{"compound": "HfZrMoTiO8", "space_group": "P222, orthorhombic", "system": "-0.8% uniaxial strain along [010]", "method": "r2SCAN", "magnetization M [μ_B/atom]": 0.17}
{"compound": "Mg2CdHgSe4", "space_group": "I-42m, tetragonal", "method": "HSE06", "mean atomic volume [Å³ per atom]": 27.7}
{"compound": "PdPt3Si4", "space_group": "P-1, triclinic", "system": "-4.5% uniaxial strain along [100]", "method": "AM05", "density of electronic states g(E) within roughly 0.4 eV on either side of the Fermi level [states/eV per atom]": 0.261}
{"compound": "MgPt2Ni", "space_group": "P4/mmm, tetragonal", "system": "spins alternating (001) planes", "method": "mBEEF", "magnetization M [μ_B/atom]": 0.00}
{"compound": "carbonyl sulphide", "space_group": "R3m, rhombohedral", "system": "+1% biaxial strain in the (10-10) plane", "method": "DD-r2SCANH", "theoretical bandgap [eV]": 8.64}
{"compound": "SrAu2", "space_group": "P6/mmm, hexagonal", "method": "LAK", "density of electronic states g(E) within roughly 0.2 eV on either side of the Fermi level [states/eV per atom]": 0.271, "Fermi velocity averaged over the Fermi surface [10⁵ m/s]": 9.050}
{"compound": "LuTaSe4", "space_group": "P2/c, monoclinic", "system": "+3.6% shear strain between [001] and [010]", "method": "r2SCAN", "conduction-band effective mass [mₑ]": 1.24}
{"compound": "CoZn6Pd", "space_group": "P4/mmm, tetragonal", "system": "at 20 GPa", "method": "BEEF-vdW", "density of electronic states g(E) within roughly 0.2 eV on either side of the Fermi level [states/eV per atom]": 0.462}